* tetragonal Hg2SiTe4 (I-42m): PET-MAD-S 1.6 (machine-learned potential) B0 25 GPa
* tetragonal SmCuSb2 (P4/nmm): GGA-PBEsol a 4.340 angstrom, lattice parameter c 9.710 angstrom, mass per unit volume 8.308 g cm⁻³, average distance from each atom to its closest neighbor 2.880 angstrom, shortest interatomic distance 2.630 angstrom
* orthorhombic VCr (010) (Cmmm), 8.3 Å film: r²SCAN D(E) averaged from about 0.2 eV below to about 0.2 eV above EF 0.900 states/eV per atom
* monoclinic SrLa2Ag2Al7 (C2/m), neutral vacant lanthanum site, 36-atom cell: HSE06 D(E) averaged from about 0.4 eV below to about 0.4 eV above EF 0.361 states/eV per atom
* monoclinic Sc4HfTiO10 (Cm), neutral vacant scandium site (site 3 of 4), 48-atom cell, from the pure elements: HSE06 (remark: doubtful: it includes the strain energy of another functional's geometry) defect formation energy 15.6 eV
* orthorhombic Y2In3 (Fdd2): r²SCAN a 10.81 angstrom, lattice constant b 15.55 angstrom, lattice parameter c 6.226 angstrom
* monoclinic Ca4Rh2Zn3 (100) (C2/m), 14.5 Å film: LDA (remark: doubtful: it includes the strain energy of another functional's geometry) surface energy γ 0.8 J/m^2
* orthorhombic CaLa2Pd (Pnma): PET-OMAD-S (machine-learned potential) volume 30 Å^3/atom
* hexagonal Sr2NiCuAs2 (P-6m2), neutral copper antisite on the arsenic site (next to 3 Cu), 24-atom cell, from the pure elements: r²SCAN (remark: doubtful) defect formation energy 3.2 eV
* MgLaRh4 (F-43m), neutral Rh vacancy, 24-atom cell: HSE03 D(E) averaged from about 0.4 eV below to about 0.4 eV above EF 0.686 states/eV per atom
* tetragonal Cr3B2 (P4/mbm): optB86b-vdW D(E) averaged from about 0.4 eV below to about 0.4 eV above EF 0.809 states/eV per atom
* C11b Ti2Pd, lutetium atom occupying a titanium lattice site, 1 in 18: GGA-PBEsol energy of substitution 0.6 eV